MgZnS2 (P3m1), (11-20) surface, 7.8 Å film by mBEEF → ionization potential 6.83 eV
gadolinium vanadate (GdVO4), film, in (100) orientation,, t ≈ 7 Å, outermost O atoms replaced with S by GGA-PBEsol → ionization potential 6.29 eV
Bi3AsSe3(010) slab (P2_1/m), 10.5 Å thick film by vdW-DF3-opt1 → ionization potential 4.94 eV
InGaP2(010) slab (Cm), 10.0 Å thick film by HSE → ionization potential 5.68 eV
RbLiZnO2(100) slab (I-4m2), 5.2 Å thick film by HISS → ionization potential 4.79 eV
Mg2Cd3Te5(100) slab (C2), 15.3 Å thick film by r²SCAN → ionization potential 5.47 eV
InAlN2(010) slab (Pna2_1), 10.0 Å thick film by r²SCAN → ionization potential 5.69 eV
In2Si2TeS5, free-standing 2D crystal by vdW-DF3-opt2 (remark: doubtful) → ionization potential 6.31 eV